Crystal	Space group	Case	Method	Remark	⟨v<sub>F</sub>⟩ [10⁵ m/s]
tetragonal TiH<sub>2</sub>	-	-	PBEsol	doubtful	2.334
hcp Hf	-	-	r²SCAN	doubtful	4.255
hcp Zn	P6<sub>3</sub>/mmc, no. 194	under 8 GPa pressure	PBE	doubtful	14.28
In<sub>3</sub>Lu	Pm-3m, no. 221	-	PBEsol	doubtful	7.262